Computed values

Compound, Space group, Functional, Volume [Å³/atom]
pyrochlore Sm2Ti2O7, -, DFT-r2SCAN, 12.2
Zr5Sn3O, "P6_3/mcm, #193", DFT-r2SCAN, 19.8